Simulation summary

Within r2SCAN+rVV10, KSnP in P6$_{3}$mc is found to have an ab-plane effective electron mass of 0.30 m₀ and an electron mass parallel to the c-axis of 0.69 m₀.
Within r2SCAN+rVV10, BaTiS3 in P21/m is found to have a b-axis electron effective mass of 0.35 m₀, an electron effective mass along [10−1] of 5.6 m₀ and an effective mass m$_{n}$* for electrons 2° away from [101] of 8.0 m₀.
Ni(VO)$_{2}$(PO$_{4}$)$_{2}$ in P2$_{1}$/c was studied in r2SCAN+U, where its electron mass parallel to the c-axis equals 2.1 m₀ and its b-axis electron effective mass equals 42 m₀.
Within DFT-r2SCAN, BaY$_{2}$TiN$_{4}$ in Cmcm is found to have an electron mass parallel to the c-axis of 0.40 m₀, a b-axis electron effective mass of 0.41 m₀ and an effective mass of electrons along the crystallographic a axis of 0.50 m₀.
C$_{8}$H$_{16}$CuIN$_{4}$S$_{2}$ in C2/c was studied in r2SCAN+rVV10, where its effective mass m$_{n}$* for electrons 2° away from the c axis equals 1.4 m₀, its b-axis electron effective mass equals 3.7 m₀ and its effective mass of electrons at an angle of 2° to the normal of the (100) plane equals 30 m₀.
ZnAl$_{2}$S$_{4}$ in Pm was studied in DFT-r2SCAN, where its effective mass m$_{n}$* for electrons 9° away from the c axis equals 0.26 m₀, its b-axis electron effective mass equals 0.30 m₀ and its effective mass of electrons at an angle of 9° to the normal of the (100) plane equals 0.39 m₀.
Within r2SCAN+U, CoGaF$_{5}$ in C2/c is found to have an electron effective mass at 5° from the normal to the ab plane of 4.5 m₀, a b-axis electron effective mass of 4.7 m₀ and a m$_{e}$* (5° from [100]) of 5.5 m₀.
NaCaScF$_{6}$ in P4$_{2}$nm was studied in DFT-r2SCAN, where its ab-plane effective electron mass equals 18 m₀ and its electron mass parallel to the c-axis equals 42 m₀.
Within DFT-r2SCAN, CuAlTeSe in I2$_{1}$2$_{1}$2$_{1}$ is found to have an electron mass parallel to the c-axis of 0.19 m₀, a b-axis electron effective mass of 0.19 m₀ and an effective mass of electrons along the crystallographic a axis of 0.20 m₀.
Within r2SCAN+rVV10, C$_{24}$H$_{24}$FeN$_{6}$O$_{2}$Se$_{2}$ in P-1 is found to have an effective mass m$_{n}$* for electrons 18° away from [1−10] of 2.1 m₀, an effective mass m$_{n}$* for electrons 15° away from [101] of 6.2 m₀ and an effective mass m$_{n}$* for electrons 3° away from [11−1] of 15 m₀.
Within DFT-r2SCAN, K2Li3F5 in Amm2 is found to have a b-axis electron effective mass of 0.70 m₀, an effective mass of electrons along the crystallographic a axis of 0.72 m₀ and an electron mass parallel to the c-axis of 0.85 m₀.
Within DFT-r2SCAN, Li$_{4}$FeN$_{2}$ in P-1 is found to have an electron effective mass m$_{e}$* (18° off the b-axis) of 0.83 m₀, an effective mass m$_{n}$* for electrons 7° away from the c axis of 2.6 m₀ and an effective mass of electrons at an angle of 19° to the normal of the (100) plane of 4.8 m₀.
Ba$_{4}$ZrN$_{4}$ in P-1 was studied in DFT-r2SCAN, where its effective mass m$_{n}$* for electrons 27° away from [10−1] equals 0.50 m₀, its electron effective mass m$_{e}$* (18° off the b-axis) equals 0.69 m₀ and its effective mass m$_{n}$* for electrons 11° away from [1−11] equals 3.7 m₀.
Within r2SCAN+U+rVV10, SrMnCl6 in C2/c is found to have a b-axis electron effective mass of 1.4 m₀, an electron mass parallel to the c-axis of 1.5 m₀ and a conduction-band effective mass along the bc-plane normal of 9.3 m₀.
NaGaMo2O8 in C2/c was studied in DFT-r2SCAN, where its effective mass of electrons along the crystallographic a axis equals 1.2 m₀, its b-axis electron effective mass equals 4.8 m₀ and its electron mass parallel to the c-axis equals 7.9 m₀.
Within DFT-r2SCAN, alpha-Zn$_{3}$(PO$_{4}$)$_{2}$ is found to have a m$_{e}$* (5° from [100]) of 0.44 m₀, a b-axis electron effective mass of 0.45 m₀ and an electron effective mass at 5° from the normal to the ab plane of 0.49 m₀.